DFT results

BaPd<sub>2</sub>Si<sub>2</sub> (C2/c) | DFT (r2SCAN) | mean atoms-in-molecules (AIM) basin volume for Ba: 27.2 Å3 | mean atoms-in-molecules (AIM) basin volume for Pd: 23.3 Å3 | mean atoms-in-molecules (AIM) basin volume for Si: 17.2 Å3
Ge2As2Se5 (P-3m1) | r2SCAN + spin-orbit coupling | valence-band spin splitting: 0.00 meV | coefficient α of the SOC-induced valence-band spin splitting: 0.00 eV Å | conduction band spin-splitting energy: 0.00 meV | linear spin-splitting coefficient of the conduction band: 0.00 eV Å
CrV<sub>3</sub>S<sub>6</sub> (P-1) | DFT (r2SCAN) | second-order elastic constant C<sub>24</sub>: -3.4 GPa | second-order elastic constant C<sub>25</sub>: -6.7 GPa | second-order elastic constant C<sub>26</sub>: -0.7 GPa | second-order elastic constant C<sub>34</sub>: -2.1 GPa | second-order elastic constant C<sub>35</sub>: -3.6 GPa | second-order elastic constant C<sub>36</sub>: -2.5 GPa
NiPd<sub>4</sub>AlAs (P4/mmm) | DFT (r2SCAN) | CIE L*: 83 | a* (CIELAB colour): -1 | b* coordinate in CIELAB colour space: 7 | C*: 8
Ti<sub>3</sub>GaC<sub>2</sub> (P6<sub>3</sub>/mmc) | DFT (r2SCAN) | mean net atomic charge of Ti from Bader analysis: 1.62 e | mean net atomic charge of Ga from Bader analysis: -0.94 e | mean net atomic charge of C from Bader analysis: -1.96 e
In<sub>2</sub>SnS<sub>4</sub> (Pnma) | r2SCAN shifted to the HSE06 gap | static refractive index n(0): 2.88 | high-frequency dielectric constant: 8.31 | index of refraction at 589 nm: 3.35 | long-wavelength birefringence: 0.081 | birefringence Δn at 589 nm: 0.112 | optical absorption edge at 1 μm⁻¹ (direct transitions only): 1.98 eV
Pd8In2P (Immm) | DFT (r2SCAN) | mean imaginary part of the interband dielectric function from 800 to 2500 nm: 38
CsFeI<sub>4</sub> (P2<sub>1</sub>/c) | r2SCAN+U+rVV10 | mean atoms-in-molecules (AIM) basin volume for Cs: 41.4 Å3 | mean atoms-in-molecules (AIM) basin volume for Fe: 14.1 Å3 | mean atoms-in-molecules (AIM) basin volume for I: 50.4 Å3
YAg<sub>7</sub>F<sub>12</sub> (P-1) | DFT (r2SCAN) | silver 4d occupation number per atom: 9.7 | DOS-weighted average of E − E<sub>VBM</sub> over occupied Ag 4d states: -1.63 eV | yttrium 4d occupation number per atom: 1.0 | DOS-weighted average of E − E<sub>VBM</sub> over occupied Y 4d states: -4.37 eV | fluorine 2p occupation number per atom: 5.6 | DOS-weighted average of E − E<sub>VBM</sub> over occupied F 2p states: -3.79 eV
Sc2GeSe (Pmmn) | DFT (r2SCAN) | mean atoms-in-molecules (AIM) basin volume for Sc: 11.5 Å3 | mean atoms-in-molecules (AIM) basin volume for Ge: 30.8 Å3 | mean atoms-in-molecules (AIM) basin volume for Se: 29.7 Å3
BaPdRuO<sub>6</sub> (P312) | DFT (r2SCAN) | barium 5p occupation number per atom: 5.9 | mean energy of the filled barium 5p states measured from the Fermi level: -11.19 eV | palladium 4d occupation number per atom: 7.8 | mean energy of the filled palladium 4d states measured from the Fermi level: -4.41 eV | ruthenium 4d occupation number per atom: 5.5 | mean energy of the filled ruthenium 4d states measured from the Fermi level: -4.82 eV
NaLi2TaSe4 (P-42m) | hybrid DFT (HSE06) | computed min. direct gap: 3.60 eV | computed band gap with SOC: 3.41 eV | computed direct band gap with SOC: 3.57 eV